Calculated properties

HSE predicts that PtAg2Au (P4/mmm) has a DOS near E_F (about ±0.4 eV) of 0.257 states/eV per atom and a Γ-point frequency of the computational cell's topmost phonon branch of 179.2 1/cm.

MACE-MPA-0 (machine-learned potential) gives tetragonal Pt3Cu (I4/mmm, no. 139) a cell volume per atom of 14.7 A^3/atom.

GGA-PBEsol gives tetragonal InScCu2O2Te2 (P4mm, no. 99) (under an applied pressure of 10 GPa) a cell volume per atom of 15.5 A^3/atom.

rSCAN gives trigonal TaV2W3C3 (P3m1, no. 156) (in the TaNb2W3C3 lattice) a DOS near E_F (about ±0.2 eV) of 0.432 states/eV per atom.

GGA-PBEsol predicts that stannite-type Cu2CdSiTe4 has a cell volume per atom of 27.3 A^3/atom.

GGA-PBEsol predicts that trigonal TiCo5S6 (P-31m, no. 162) has a DOS near E_F (about ±0.4 eV) of 0.833 states/eV per atom, a G_VRH of 41.96 GPa, a polycrystalline Young's modulus (Hill) of 116.7 GPa, a Γ-point frequency of the computational cell's topmost phonon branch of 400.9 1/cm, a Poisson's ratio from the Hill-averaged bulk and shear moduli of 0.390 and an isotropic aggregate V_P of 6.255 km/s.

GGA-PBEsol predicts that monoclinic ordered Sc0.6In0.4N (C2/m, no. 12) has an elastic-constant Debye temperature T_D of 644.4 K.

r²SCAN predicts that tetragonal Ni4ZnAl3 (P4/mmm, no. 123) has an electrical resistivity at 300 K of 6.8 micro-ohm cm.

r²SCAN predicts that monoclinic Rb2Ra2SO2 (C2/m, no. 12) has a m_e* of 0.40 m_e.

GGA-PBEsol gives Nb2W2MoC5 (P3m1) a ΔE_f of -0.22 eV per atom.

r²SCAN gives cubic Cs2NaTlF6 (Fm-3m, no. 225) a cell volume per atom of 18.2 A^3/atom.

GGA-PBEsol gives tetragonal BaMg2AgIn (I4mm, no. 107) a bulk resistivity × MFP, basal plane of 11.15 10⁻¹⁶ Ω m², a product of resistivity and electron mean free path along the c direction of 17.77 10⁻¹⁶ Ω m², a Poisson's ratio from the Hill-averaged bulk and shear moduli of 0.360, an isotropic aggregate V_P of 3.314 km/s, a polycrystalline shear wave velocity of 1.548 km/s and an elastic-constant Debye temperature T_D of 172.1 K.